First-principles data

When PH3 adsorbed on H-passivated Si(100)-2×1 with each dimer atom bonded to one H (in-plane cell area 1.18 nm², pressure of the gas 10 Pa) is calculated with transition-state theory on r2SCAN+rVV10 (remark: not checked against measurements), the log10 of the equilibrium fractional coverage by the intact molecule, ignoring reactions (250 °C) is -8.9.
We ran transition-state theory on r2SCAN+rVV10 on bis(tert-butylimido)bis(dimethylamido)molybdenum adsorbed on native oxide of molybdenum, modeled as amorphous MoO3 with 4.1 OH per nm² (in-plane cell area 1.46 nm², pressure of the gas 10 Pa) (remark: not checked against measurements; an electron probably moves on adsorption; one patch of a glass that a learned potential made; the adsorbed molecule is an ion) and found that its log10 of the equilibrium fractional coverage by the intact molecule, ignoring reactions (250 °C) is -1.1.